{"formula": "Si(001)-2×1 with H termination", "case": "reaction CH3(g) + H* → CH4(g) (abstraction by a radical) at a surface Si atom, simulation box cross-sectional area: 2.36 nm2", "xc": "r2SCAN+rVV10", "remark": "this method missed its lab check on barriers", "activation energy Ea measured from the adsorbed state [eV]": 0.10, "transition-state energy relative to the separated reactants [eV]": -0.02, "reverse energy barrier from the product state before desorption [eV]": 1.27, "overall Ea (max. rise from any state to a later state, incl. desorption) [eV]": 0.13}
{"formula": "adatom of Al on the S face of free-standing Janus 2H-WSSe monolayer", "xc": "hybrid DFT (HSE06)", "remark": "a shallow level, mostly set by the cell's size; depends on the cell's size; such values missed their lab check", "(+/0) charge transition level above the VBM [eV]": 1.73, "donor ionization energy (+/0) [eV]": 0.50, "(+1/0) transition level referenced to vacuum [eV]": -4.08}
{"formula": "A-type La2O3", "case": "complex formed by N replacing O and N replacing O, charge -1, spin 1/2, on the O site with 6 La at a mean 2.73 Å and the O site with 4 La at a mean 2.39 Å, about Cs symmetry, nucleus: La with 2 N at 2.34 to 2.78 Å and 5 O at 2.37 to 2.83 Å, 2.78 Å from the atom with the most spin, mean of 2 alike", "xc": "DD-PBE0 on HSE06 geometries", "remark": "this charge is never the stable one; the isotropic part lacks core polarization", "¹³⁹La isotropic hyperfine coupling constant [MHz]": -4.50, "anisotropic HF constant b of ¹³⁹La (defined by A∥ = a + 2b) [MHz]": 9.48}
{"formula": "Mo(NH3)I3* → MoI3* + NH3* on the Mo/N-terminated β-Mo2N(001) surface", "xc": "harmonic transition-state theory on r2SCAN+rVV10//rev-vdW-DF2", "remark": "the same calculation in rev-vdW-DF2 missed its lab check on barriers; may include the slab's own magnetism; close to its periodic image, so may depend on the cell's size; no saddle, as the path falls straight to the products; further bonds break past the saddle", "log10 of the forward rate coefficient in s⁻¹ at 200 °C": 13.0, "log10 of the forward rate coefficient in s⁻¹ at 300 °C": 13.0, "log10 of the forward rate coefficient in s⁻¹ at 400 °C": 13.0}
{"formula": "Sb2Te3", "sg": "R-3m", "case": "tetradymite structure, [10-10] tension, transverse and shear stresses relaxed", "xc": "r2SCAN+rVV10", "remark": "past the first instability in r2SCAN+rVV10", "volume change at 7.5% tensile strain [%]": 1.8, "volume change at 10% tensile strain [%]": 1.9, "volume change at 11.2% tensile strain [%]": 1.6, "volume change at 12.5% tensile strain [%]": 1.4, "volume change at 15% tensile strain [%]": 1.3, "volume change at 17.5% tensile strain [%]": 1.2}
{"formula": "HfZrO4", "sg": "Pc", "case": "N on O's site next to Ti on Hf's site, polar orthorhombic phase, Hf and Zr in alternate (001) planes, charge 0, spin 1/2, on the O site with 2 Hf and 1 Zr at a mean 2.11 Å, about C1 symmetry, nucleus: O with 2 Zr at 2.03 to 2.15 Å and 1 Hf at 2.14 Å, 2.88 Å from the atom with the most spin", "xc": "hybrid DFT (HSE06)", "remark": "this charge is never the stable one", "¹⁷O principal hyperfine coupling constant (smallest in magnitude) [MHz]": -3.71, "principal component of A(¹⁷O) with the second-largest magnitude [MHz]": -3.79, "principal component of A(¹⁷O) with the largest absolute value [MHz]": -12.9, "A_iso^core(¹⁷O) [MHz]": 2.30}
{"formula": "ordered Ga0.875Al0.125As", "sg": "F-43m", "case": "Sn replacing Ga, ordered alloy, Wyckoff position 4a, coordinated by 4 As at an average distance of 2.46 Å", "xc": "DFT (r2SCAN)", "Bader charge of the Sn atom in charge state +1 [e]": 0.85}
{"formula": "amorphous indium-zinc oxide (5:1 In:Zn)", "case": "O atom (neighbours Zn at 2.01 Å (which has 3 O), In at 2.05 Å (6 O), Zn at 2.09 Å (4 O), In at 2.18 Å (6 O); 2.76 Å from the defect) at an O vacancy (charge 0; the missing O was bonded to 1 In and 2 Zn; nearest metals Zn at 1.6 Å, Zn at 1.6 Å, In at 1.8 Å, In at 3.1 Å and In at 3.6 Å)", "xc": "r2SCAN ΔSCF", "remark": "not checked against measurements; a learned potential made the glass", "O 1s core-level shift (CLS) from the mean O binding energy in the pristine film [eV]": -0.08}
{"formula": "amorphous Ta2O5 with 4.7 OH/nm²", "case": "reaction O-H* + O-HfCl3* → (O)2HfCl2* + HCl (later ligand exchange; following O-H* + HfCl4 → O-HfCl3* + HCl; the grafted Hf is bonded to two O and one OH of the surface), slab model with a 1.27 nm² lateral cell", "xc": "r2SCAN+rVV10", "remark": "may be largely strain; one patch of a glass that a learned potential made", "ZPE contribution to the reaction energy, taken to the separated products [eV]": -0.13}
{"formula": "diffusion of Ag along the fcc Rh Σ5 (310)[001] symmetric tilt GB", "xc": "DFT-PBEsol", "remark": "the same calculation in r2SCAN missed its lab check", "energy change on segregation from the lowest-energy site in bulk Rh (negative if energetically favourable) [eV]": -0.72}
{"formula": "hydroxyl-covered α-Al2O3(0001) surface bearing 15.3 bridging OH groups nm⁻²", "case": "reaction O-H* + NiCp2 → O-Ni(C5H5)* + CpH (first ligand exchange), slab model with a 1.37 nm² lateral cell", "xc": "transition-state theory on HSE06-D3(BJ)//r2SCAN+rVV10", "remark": "r2SCAN+rVV10 missed its lab check on barriers", "log10 of the surface reaction rate constant in s⁻¹, starting from the adsorbed state, at 100 °C": -10.5, "log10 of the surface reaction rate constant in s⁻¹, starting from the adsorbed state, at 200 °C": -5.5, "log10 of the surface reaction rate constant in s⁻¹, starting from the adsorbed state, at 300 °C": -2.2, "log10 of the surface reaction rate constant in s⁻¹, starting from the adsorbed state, at 400 °C": 0.1}
{"formula": "4H-SiC", "sg": "P63mc", "case": "Ga on Si's site next to interstitial F, in its lowest form at each charge", "xc": "hybrid DFT (HSE06)", "remark": "the pair may not be bound; not checked against measurements", "defect relaxation volume in charge state -2 at EF = E_VBM [Å³]": 13.5, "relaxation volume in charge state -2 with the Fermi level at the conduction band minimum [Å³]": 12.8, "biaxial strain coefficient of the formation energy ((001) plane, tensile strain positive) in charge state -2, Fermi energy at the valence-band maximum [meV/%]": -286, "rate of change of the formation energy with uniaxial-stress tensile strain along [100], q = -2, Fermi energy at the valence band edge, lowest value over orientations [meV/%]": -123, "formation energy change per unit tensile strain under [100] uniaxial stress, highest value over orientations, q = -2, EF at the valence band maximum [meV/%]": -109}